{"formula": "Nb2 S7 Te1 W2", "sg": "#156", "case": "neutral interstitial O atom (O(i)), supercell size: 36 atoms", "xc": "rVV10", "DOS within ~0.4 eV of EF [states/eV per atom]": 0.403}
{"formula": "ordered KTe0.5Se1.5 (001)", "sg": "#14", "case": "slab thickness = 18.8 Å", "xc": "DFT-HSE06", "theoretical smallest valence-to-conduction band gap at the same k-point [eV]": 2.694}
{"formula": "Au4 La1 Mg2 Zn1 (10-10)", "sg": "#166", "case": "slab thickness = 5.2 Å", "xc": "DFT-HSE06", "work function [eV]": 3.62}
{"formula": "iridium trifluoride (11-20)", "sg": "#167", "case": "slab thickness = 12.4 Å", "xc": "DFT-PBEsol", "theoretical smallest valence-to-conduction band gap at the same k-point [eV]": 0.324}
{"formula": "Mo3 N7 Ta1 W3", "sg": "#8", "xc": "r²SCAN+D3(BJ)-ATM", "DOS within ~0.4 eV of EF [states/eV per atom]": 0.473}
{"formula": "Ni4 Si4 Zr3", "sg": "#71", "case": "Hf on the Zr site (HfZr) (12-fold site), on 1 of 9 sublattice sites", "xc": "DFT (LDA)", "remark": "doubtful: it includes the strain energy of another functional's geometry", "substitutional energy [eV]": 0.04}
{"formula": "CoCu3", "sg": "P-6m2", "case": "(11-20) surface, 6.2 Å film", "xc": "DFT-PBEsol", "magnetization M [μ_B/atom]": 0.42}
{"formula": "C1 Hf1 N3 Zr3 (110)", "sg": "#99", "case": "slab thickness = 11.4 Å", "xc": "DFT-HSE06", "remark": "doubtful: it includes the strain energy of another functional's geometry", "surface energy σ [J/m^2]": 1.62}
{"formula": "InGaZnO4", "sg": "R3m", "case": "Br substituting for O (next to 3 Ga), 1 in 28", "xc": "DFT-r2SCAN", "substitutional energy [eV]": 6.15}
{"formula": "Al1 Mo2 N4 W1", "sg": "#156", "case": "neutral N vacancy defect (VN) (next to 1 Mo and 3 W), relative to the pure elements, supercell of 32 atoms", "xc": "r²SCAN+SOC", "remark": "doubtful: it includes the strain energy of another functional's geometry", "formation enthalpy [eV]": 1.15}
{"formula": "C3 Hf8 N3 S2", "sg": "#164", "case": "neutral C on the S site (CS), supercell size: 48 atoms", "xc": "DFT-r2SCAN", "mean outward relaxation of the nearest neighbours around the defect [Å]": -0.187, "maximum displacement of a host atom from its unrelaxed position [Å]": 0.207}
{"formula": "Fe2 Mn1 Ni2 Pd1 (110)", "sg": "#123", "case": "slab thickness = 3.7 Å", "xc": "DFT-r2SCAN", "mean nearest-neighbour distance [Å]": 2.420, "slab thickness d between the centres of the outermost atoms [Å]": 2.124, "shortest interatomic distance d_min [Å]": 2.328}